DFT results

Compound & Space group & Case & Functional & Remark & Electron band mass [m0] \\
\hline
ordered CdSe0.4Te0.6 & #119 & - & GGA-PBEsol & - & 0.05 \\
Al2 B2 N3 P1 & #25 & P = 2 GPa & GLLB-SC & - & 0.44 \\
Bi6Se2Te7 & C2/m & - & DFT-LDA & - & 0.11 \\
Be2 Cd1 N2 & #164 & - & rSCAN & - & 0.23 \\
ordered Sc0.25Ga0.5Al0.25N & #156 & under biaxial strain of +2.4% in the (0001) plane & DFT-LDA & - & 0.22 \\
HfGeO4 (hafnium germanate) & #65 & under biaxial strain of +1% in the (001) plane & LAK & - & 0.38 \\
double perovskite strontium magnesium tungstate & #87 & +1% uniaxial strain parallel to [001] & GGA-PBE & doubtful & 1.28 \\
S1 Se5 Zn6 & #156 & - & GGA-PBEsol & - & 0.10 \\
ZrTiCl8 & P2 & - & r²SCAN & doubtful & 5.51 \\
CdSnO3 (cadmium metastannate) & #155 & (11-20)-plane biaxial strain: +1.6%, cell clamped out of plane & GGA-PBEsol & - & 0.13 \\
Al1 In2 N3 & #15 & - & GGA-PBEsol & - & 0.14 \\
ordered SnS0.25Te0.75 & #6 & - & optB88-vdW & doubtful: the gap is so narrow that the bands may be inverted & 0.18 \\
ordered Sn0.5Ge0.5O2 & #30 & under biaxial strain of -1.5% in the (001) plane & revTPSS & - & 0.20 \\
AgBP2S6 & - & sheet, -1.5% biaxial strain in its plane & GGA-PBE & doubtful & 0.73 \\
Ga3Al2P2Sb3 & Imm2 & - & GGA-PBEsol & doubtful: the gap is so narrow that the bands may be inverted & 0.07 \\
ordered Mg0.25Zn0.75O & #25 & -0.8% uniaxial strain parallel to [100] & GGA-PBE & - & 0.20 \\